DFT results

Q: What does r²SCAN give for the (100) surface of CaRh₂Sn₂ (P4/nmm) (outermost layer CaRh₂Sn₂, subsurface CaRh₂Sn₂)?
A: The workfunction is 4.04 eV.

Q: What does r2SCAN with HSE06 band edges give for Br on S's site in KNbS2 (P63/mmc)?
A: The zero-phonon energy for hole capture at a centre of charge 0 is 0.85 eV, the Franck-Condon shift dFC for capture of a hole by a center of charge 0 is 0.22 eV, the average vibrational quantum for hole capture by a center of charge 0 is 24 meV, the Huang–Rhys factor (lower bound) for hole capture in the 0 charge state is 9.0, the classical nonradiative hole-trapping barrier (defect charge 0 before capture) is 0.45 eV and the emission peak energy for radiative hole capture in charge state 0 is 0.63 eV.

Q: What does r2SCAN with HSE06 band edges give for the O self-interstitial (Oᵢ) in dolomite (calcium magnesium dicarbonate) (remark: further charges may be stable)?
A: The number of unpaired electrons in the +2 charge state is 0.00, the number of unpaired electrons in the +1 charge state is 1, the number of unpaired electrons in the 0 charge state is 0.00 and the number of unpaired electrons in the -2 charge state is 0.00.

Task: estimate the r2SCAN with HSE06 band edges result for Ca-site La (LaCa) in CaSi(BO₃)₂ (R3̄).
Answer: full width at half maximum of the emission band at 300 K for hole capture at charge 0 1.05 eV

Q: What does r²SCAN give for a chemically disordered alloy of Nb₁.₇₅V₀.₂₅O₅ (C2/c)?
A: The mean atomic volume is 11.9 Å^3/atom.

Q: What does r2SCAN+rVV10 give for the (110) surface of MgBeSn₂As₄ (I4̄) (outermost layer BeSnAs₂, subsurface As, from the bulk band edges)?
A: The electron affinity is 4.48 eV.

Q: What does r²SCAN give for the dilute limit of Ca doping in hexagonal Fe₃Sn (remark: it replaces Sn)?
A: The solution energy at the solubility limit is 2.83 eV and the volume change is 9.6 Å³ per solute atom.

Q: What does r²SCAN give for the (110) surface of Zr₂Ni₂Sn (P4/mbm) (outermost layer a half-occupied layer of Sn, subsurface Zr)?
A: The workfunction is 4.23 eV.